{"formula": "Ca2AgAu", "sg": "Amm2", "xc": "PET-OMAD-S (machine-learned potential)", "incompressibility [GPa]": 43}